Crystal, Case, Theory, net spin moment inside the atomic spheres of the HfF₃ at 10.26 fs [μB], net spin moment inside the atomic spheres of the HfF₃ at 21.46 fs [μB], net spin moment inside the atomic spheres of the HfF₃ at 33.05 fs [μB], net spin moment inside the atomic spheres of the HfF₃ at 47.65 fs [μB], net spin moment inside the atomic spheres of the HfF₃ at 61.62 fs [μB], net spin moment inside the atomic spheres of the HfF₃ at 76.5 fs [μB]
reconstructed bare monoclinic HfO₂(001) with O then replaced by 2 F at 2.8 per nm², "recoil ejection of HfF3 from the surface, kick along the outward normal to the group HfF3 as a whole with ligands that it shared with its neighbours, which has 4 Hf-O and 3 F-Hf bonds to the surface and whose Hf lies 1.60 Å below the highest atom, 1.06 nm² cell at 0 K, one trajectory after a recoil of 30.52 eV", r2SCAN molecular dynamics, 0.00, 0.00, 0.00, 0.00, 0.00, 0.00